When LiSr2BiSe (space group P21/m) is calculated with r2SCAN, the formation energy is -1.47 eV atom⁻¹.
We ran PBE0 on InAl(PO4)2 (space group C2/m) and found that its formation energy is -2.43 eV atom⁻¹.
We ran r2SCAN on Fe13O20 (space group P21/c) and found that its formation energy is -1.65 eV atom⁻¹.
When CdHf (space group Cmcm) is calculated with PBEsol, the formation energy is 0.00 eV atom⁻¹.
We ran r²SCAN+rVV10 on As2IrLa2 (space group P63/mmc) and found that its formation energy is -1.36 eV atom⁻¹.
When Al33Co14Ti12 (space group P4/mmm) is calculated with r2SCAN, the formation energy is -0.50 eV atom⁻¹.
We ran r2SCAN on N5Th4 (space group R-3m) and found that its formation energy is -1.77 eV atom⁻¹.
We ran r2SCAN on O8PVY2 (space group I-4m2) and found that its formation energy is -3.29 eV atom⁻¹.
When Pt2BiSb (space group Pmmn) is calculated with r²SCAN+rVV10, the formation energy is -0.35 eV atom⁻¹.
When CoIr3W2 (space group P21/m) is calculated with r2SCAN, the formation energy is -0.23 eV atom⁻¹.
When CoMnSb2 (space group P-3m1) is calculated with r2SCAN, the formation energy is -0.17 eV atom⁻¹.
We ran r2SCAN on CGe2V2 (space group P63/mmc) and found that its formation energy is -0.35 eV atom⁻¹.
We ran r2SCAN on HoNaO6Ti2 (space group Pmn21) and found that its formation energy is -3.35 eV atom⁻¹.
We ran HSE06 on I2OTa (space group Pmmn) and found that its formation energy is -1.42 eV atom⁻¹.
We ran r2SCAN on BIrMg (space group P6222) and found that its formation energy is -0.51 eV atom⁻¹.
We ran r²SCAN+rVV10 on HgMo2Te4 (space group P-6m2) and found that its formation energy is -0.24 eV atom⁻¹.
We ran r2SCAN on ZrCuGe2 (space group P4/nmm) and found that its formation energy is -0.51 eV atom⁻¹.
When Au3N8PdRe4 (space group P63/mmc) is calculated with r2SCAN, the formation energy is -0.08 eV atom⁻¹.
We ran r2SCAN on C7O2Zr8 (space group P-3m1) and found that its formation energy is -1.43 eV atom⁻¹.
We ran r2SCAN on MoPd25Sn6 (space group Pm-3m) and found that its formation energy is -0.37 eV atom⁻¹.
We ran r2SCAN on FHf5O29YZr10 (space group P1) and found that its formation energy is -3.64 eV atom⁻¹.
When Bi7Cu11Sb5S23 (space group Pm) is calculated with r2SCAN, the formation energy is -0.31 eV atom⁻¹.
When FeO3Te (space group Pnma) is calculated with r²SCAN+U, the formation energy is -1.32 eV atom⁻¹.
We ran r2SCAN on Ce2O6Sr3 (space group C2/m) and found that its formation energy is -3.19 eV atom⁻¹.